Simulation summary

## anatase TiO2 with 1 Ti replaced by Hf in a supercell of 16 formula units, unstressed
GGA-PBEsol results
remark: the same calculation in r2SCAN+rVV10 missed its lab check; these methods wrongly put other TiO2 phases below rutile
energy relative to rutile: -62.1 meV per formula unit

## SiClF3* dissociation to SiClF2* and F* on NiSi(010) with mixed Ni/Si termination (indexed with b < a < c)
r2SCAN+rVV10//rev-vdW-DF2 results
remark: not checked against measurements
ΔE of reaction with adsorbates at infinite separation: -1.04 eV

## LaGa6 (P4/nbm, No. 125), r2SCAN-optimized geometry
r2SCAN with spin–orbit coupling + Boltzmann transport with a constant mean free path results
remark: the same calculation in r2SCAN missed its lab check; so anisotropic that a polycrystal's value can lie far from the mean
apparent carrier concentration from the magnitude of the mean Hall coefficient at 295 K: 0.699 ×10²² cm⁻³
Hall mobility per nanometre of carrier mean free path (T = 295 K): 3.06 cm²/Vs

## In(CH3)3 + AlI3 → In(CH3)2I + Al(CH3)I2 (gas-phase ligand exchange)
ωB97X-D3(BJ) results
entropy of reaction at 298 K and 1 bar: 13.8 J/(mol K)
zero-point energy correction to the reaction enthalpy: 2.3 kJ/mol

## polar orthorhombic (Pca21) ZrO2 with Sc on 6.25% of the cation sites and compensating vacancies on 1.56% of the O sites, (001) film at +3% biaxial strain, one quasi-random Zr30Sc2O63 cell
r²SCAN results
remark: not checked against measurements
mean static relative permittivity at constant strain: 30.1
κ along the surface normal of the film (static, fixed strain): 32.0
direction-averaged optical permittivity: 4.94
static dielectric constant along the long a axis at fixed strain: 22.3
static relative permittivity εr along the b axis at constant strain: 35.9
κ along the polar axis c (static, fixed strain): 32.0

## amorphous InZnO_x (In/Zn = 1/5), O atom (bonded to 1 In and 3 Zn at 1.92 to 2.13 Å) (the higher in coupling of 2 such), sample 2, generated by quenching, no defect introduced
LAK on r2SCAN geometries results
remark: such values missed their lab check; a learned potential made the glass
¹⁷O quadrupole coupling constant (C_Q): 2.80 MHz

## SiO2(101) surface (α-cristobalite) bearing 4.9 OH/nm² as single silanols, reaction O-H* + SiMe3Cl → O-SiMe2Cl* + CH4 (first ligand exchange), 1.63 nm² supercell
ωB97M-V//r2SCAN+rVV10 with a CCSD(T) cluster correction results
remark: not checked against measurements
pre-reaction adsorption energy, negative when bound: -0.54 eV

## the gas-phase ion-pair formation e⁻ + Ga(NMe2)3 → Ga(NMe2)2⁺ + NMe2⁻ + e⁻
B2GP-PLYP-D3(BJ)//ωB97X-D3(BJ) results
remark: not checked against measurements
thermochemical threshold at 0 K: 8.88 eV